Calculations on the etch step (*Ge)GeBr3 → *GeBr + GeBr2(g) (GeBr2 leaving) on slab of Ge(111) whose top-layer atoms are each capped with one H (lateral cell size: 1.25 nm²) with transition-state theory on HSE06-D3(BJ)//r2SCAN+rVV10 (remark: r2SCAN+rVV10 missed its lab check on barriers) yield a log10 of the rate constant of crossing the barrier in s⁻¹ (25 °C) of -6.0, a log10 of the rate constant of crossing the barrier in s⁻¹ (250 °C) of 2.1 and a log10 of the rate constant of crossing the barrier in s⁻¹ (600 °C) of 6.4. With transition-state theory on HSE06-D3(BJ)//r2SCAN+rVV10 with a ωB97M-V cluster correction, we obtain for the etch step (*O)3SiH + HF(g) + H2O(g) → (*O)2SiHF + *OH + H2O(g) (HF breaking the Si-O back bond, with H2O as the proton's relay) on α-cristobalite SiO2(101) with 4.9 Si-H per nm² (lateral cell size: 1.63 nm²) (remark: r2SCAN+rVV10 missed its lab check on barriers) a log10 of the rate constant of crossing the barrier in s⁻¹ (from the adsorbed state, 25 °C) of -4.5, a log10 of the rate constant of crossing the barrier in s⁻¹ (from the adsorbed state, 250 °C) of 1.9 and a log10 of the rate constant of crossing the barrier in s⁻¹ (from the adsorbed state, 600 °C) of 5.2.